{"compound": "a single Ta adatom on Mo(100)", "method": "DFT-PBEsol", "nearest-neighbor Mo distance at the lowest-energy site [angstrom]": 2.57, "z_ad − z_top(clean) at the lowest-energy site [angstrom]": 1.46, "Bader charge at the lowest-energy site [e]": 0.08, "adatom local spin magnetic moment, magnitude, by Hirshfeld analysis at the energetically most favorable site [μ_B]": 0.00}